Computed values

We ran r2SCAN with a full core hole on an O atom (neighbours Ga at 1.89 Å (which has 4 O), Zn at 1.98 Å (4 O), Zn at 2.07 Å (4 O), In at 2.24 Å (5 O); 3.23 Å from the defect) at an O vacancy (charge +2; the missing O was bonded to 1 In, 1 Ga and 1 Zn; nearest metals Zn at 2.0 Å, Ga at 2.3 Å, In at 2.5 Å, Ga at 3.1 Å and Ga at 3.3 Å) in amorphous InGaZnO4 (a-InGaZnO4) (convolved with a 1 eV broadening function, energies calibrated on the observed peak of ZnO) (remark: not checked against measurements; a learned potential made the glass) and found that its O K-edge absorption cross section at the 1st of 3 peaks is 1.27 Mb, its O K-edge XAS peak cross-section (peak 2 of 3) is 0.91 Mb and its O K-edge absorption cross section at the 3rd of 3 peaks is 0.45 Mb.